DFT results

Calculations on S at the Σ13 (31-40)[0001] symmetric tilt grain boundary in hcp Ru (most favorable interstitial site, 1 solute per 0.83 nm² of boundary) with DFT (r2SCAN) (remark: this method missed its lab check) yield a dopant or impurity segregation energy, bulk Ru substitutional site as zero (negative if trapped) of -1.97 eV.